Computed values

crystal	space group	functional	result
Zr2Ni6Zn	P-3m1, No. 164	r2SCAN meta-GGA	interband ε2 (3 eV) 15; interband ε2 (5 eV) 7.4
Ir2Pt	Immm, No. 71	r2SCAN meta-GGA	interband ε2 (0.5 eV) 185; interband ε2 (0.75 eV) 102; interband ε2 (1 eV) 63; interband ε2 (1.25 eV) 47; interband ε2 (1.5 eV) 40; interband ε2 (2 eV) 33
TiFe3	Fm-3m, No. 225	r2SCAN meta-GGA	interband ε2 (0.5 eV) 59; interband ε2 (0.75 eV) 48; interband ε2 (1 eV) 27; interband ε2 (1.25 eV) 20; interband ε2 (1.5 eV) 22; interband ε2 (2 eV) 22
SrAuGe	P6_3/mmc, No. 194	r2SCAN meta-GGA	interband ε2 (3 eV) 3.2; interband ε2 (5 eV) 5.8
Sc4IrAu2	R-3m	r2SCAN meta-GGA	interband ε2 (0.5 eV) 45; interband ε2 (0.75 eV) 32; interband ε2 (1 eV) 41; interband ε2 (1.25 eV) 36; interband ε2 (1.5 eV) 22; interband ε2 (2 eV) 11
Lu2CoB6	Pbam, No. 55	r2SCAN meta-GGA	interband ε2 (0.5 eV) 37; interband ε2 (0.75 eV) 26; interband ε2 (1 eV) 18; interband ε2 (1.25 eV) 20; interband ε2 (1.5 eV) 16; interband ε2 (2 eV) 16
TaNb2Rh3	P4/mmm, No. 123	r2SCAN meta-GGA	interband ε2 (0.5 eV) 48; interband ε2 (0.75 eV) 29; interband ε2 (1 eV) 21; interband ε2 (1.25 eV) 18; interband ε2 (1.5 eV) 19; interband ε2 (2 eV) 34
Hf2Pd2Ga3	C2/m, No. 12	r2SCAN meta-GGA	interband ε2 (3 eV) 15; interband ε2 (5 eV) 9.2
SrCo2AsP	I4mm, No. 107	r2SCAN meta-GGA	interband ε2 (0.5 eV) 36; interband ε2 (0.75 eV) 25; interband ε2 (1 eV) 18; interband ε2 (1.25 eV) 16; interband ε2 (1.5 eV) 14; interband ε2 (2 eV) 12
BaAuAlSn2	I4mm, No. 107	r2SCAN meta-GGA	interband ε2 (0.5 eV) 36; interband ε2 (0.75 eV) 27; interband ε2 (1 eV) 27; interband ε2 (1.25 eV) 20; interband ε2 (1.5 eV) 15; interband ε2 (2 eV) 17
Zr2Ta	C2/m, No. 12	r2SCAN meta-GGA	interband ε2 (0.5 eV) 103; interband ε2 (0.75 eV) 75; interband ε2 (1 eV) 60; interband ε2 (1.25 eV) 39; interband ε2 (1.5 eV) 31; interband ε2 (2 eV) 19
Mg3Pt12Al	P4/mmm, No. 123	r2SCAN meta-GGA	interband ε2 (3 eV) 12; interband ε2 (5 eV) 5.8